Computed values

According to PET-MAD-S 1.6 (machine-learned potential), Ti4Si3Ge in Cmmm, No. 65 (+2.4% shear strain between [010] and [001]) has an E(ε) − E(0) of 0.411 meV per atom and a tangential stress of 0.264 GPa.